formula	symmetry	case	theory	remark	result
HfZrO4	Pc, #7	H(i), net spin 1 μB at charge 0 and 0 μB at charge -1	HISS	one charge is never the lowest (negative U); a lower electronic state was found; such values missed their lab check	vertical photoionization energy for electron emission from charge state -1 5.42 eV
reaction Ti(C2H4)Br3* → TiBr3* + C2H4* on Al-terminated γ-TiAl(110)	-	-	harmonic transition-state theory on RPBE//rev-vdW-DF2	may include the slab's own magnetism	log10 of the reverse rate constant in s⁻¹ at 300 °C, per site at unit coverages 12.7